At the r²SCAN+rVV10 level, MoCl5 adsorbed on a full inhibitor layer of 3-hexyne (bound by hexyne → C6H9* + ½ H2; 3.2 per nm²), less one molecule per cell, on bare cubic TaN(100), distorted (1.54 nm² cell) (remark: its electronic state is in doubt; the ideal slab's distortion is peculiar to this cell) shows a shortest distance from the molecule's Cl to the surface's Ta of 2.42 Å, a height of the precursor's Mo above the undisturbed layer's top heavy atom of -2.8 Å and a net Bader charge of the adsorbed molecule of -1.61 e.